Calculated properties

## glassy Al2O3, vanadium dopant on an Al site, site-averaged, EF at the VBM, referenced to bcc V and fcc Al
r²SCAN results
remark: the same calculation in HSE06 failed its lab check; a learned potential made the glass
formation energy in charge state +2: -0.17 eV
formation energy in charge state +1: 0.39 eV
formation energy in charge state 0: 2.27 eV
formation energy in charge state -1: 6.20 eV